Crystal, Symmetry, Case, Method, Remark, Formation energy [eV per atom]
Ag6Cu, R-3m, -, PBEsol, -, 0.04
Fe4Co5Al3, Imm2, -, LDA, doubtful: it includes the strain energy of another functional's geometry, -0.33
Nb3VO10, Pm, -, r2SCAN+D3(BJ), -, -2.75
In2Te5, C2/m, "free-standing 2D crystal, 1 layer", PET-OMAD-S+D3(BJ) (machine-learned potential), -, 0.02
NbRh5In4, P4/mmm, -, vdW-DF3-opt2, doubtful: it includes the strain energy of another functional's geometry, -0.40
LaPtPdIn, P-6m2, -, PBEsol, -, -0.85
SrPt3Si2, P6_3/mmc, -, OFR2, doubtful: it includes the strain energy of another functional's geometry, -0.83
SrAl, R-3m, -, r2SCAN, -, -0.24
NbPt2, Immm, -, MACE-MPA-0 (machine-learned potential), -, -0.71
TiTa2Si6, C222, -, LDA, doubtful: it includes the strain energy of another functional's geometry, -0.62
Ba3Mg6CuAg2In3, Fmm2, -, r2SCAN, doubtful: it includes the strain energy of another functional's geometry, -0.25
MnFeS3, P21/m, -, HSE06, doubtful: it includes the strain energy of another functional's geometry, -0.32